Within HSE06 on r²SCAN geometries, an O atom (bonded to 3 In and 1 Zn; 2.44 Å from the defect) at an O vacancy (charge 0; the missing O was bonded to 3 In and 1 Ga; nearest metals In at 1.6 Å, In at 2.2 Å, In at 2.5 Å, Ga at 2.6 Å and Zn at 3.4 Å) in InGaZnO4 (amorphous, low density, 4.75 g/cm³) (remark: such values missed their lab check; a learned potential made the glass; the sign means little, as η is near 1) is found to have a ¹⁷O C_Q of 1.60 MHz.